compound & symmetry & functional & energy above this structure for a polymorph in space group P$\bar{6}$m2 [eV/atom] \\
\hline
epsilon-TaN & P$\bar{6}$2m & rev-vdW-DF2 & 0.012 \\